the association complex formed by Ti(C2H5)F3 and Zn(C2H5)2 in the gas phase before they exchange ligands to yield Ti(C2H5)2F2 and Zn(C2H5)F (in the singlet electronic state) was studied in ωB97X-D3(BJ), where its r(Ti–F) of the scissile bond equals 1.77 Å, its Mayer bond order of the reaction's scissile Ti–F bond equals 0.89, its r(Zn–C) of the scissile bond equals 1.97 Å, its Mayer bond order of the reaction's scissile Zn–C bond equals 0.92, its Ti–C separation for the bond created by the reaction equals 3.12 Å and its bond order (Mayer) of the Ti–C bond formed on going from reactants to products equals 0.07.
Within ωB97X-D3(BJ), the exit-channel complex of the gas-phase MoO2F2 + TiCl4 → MoO2ClF + TiCl3F ligand exchange (in the singlet electronic state) is found to have a Ti–F separation for the bond created by the reaction of 2.10 Å and a bond order (Mayer) of the Ti–F bond formed on going from reactants to products of 0.32.
Within ωB97X-D3(BJ), the homogeneous gas-phase protolytic reaction between TiCl3F and HCl producing TiCl4 and HF is found to have a distance between the Ti and F atoms of the reacting bond in the first reactant of 1.73 Å, a Ti–F Mayer bond order in the first reactant (reacting bond) of 1.03, a Ti partial charge in the first reactant (Hirshfeld scheme) of 0.52 e, a reacting H-Cl bond distance in reactant 2 of 1.28 Å and a MBO of the reacting H–Cl bond in reactant 2 of 0.99.